Calculated properties

At the r2SCAN+rVV10 level, a Mo atom (in F5Mo; bonded to 5 F, and to Cu of the surface) of the adsorbed product of the step MoF6 → MoF5* + F* on Cu(111) (clean surface) (coverage 1.14 per nm²) (remark: may be in another magnetic state; the product may have lower forms) shows a shortest bond length Mo-F of 1.85 Å, a longest bond length Mo-F of 2.04 Å, a bond length Mo-Cu (to the surface) of 2.55 Å and a height above the adsorbate-free surface's top heavy atom of 2.3 Å.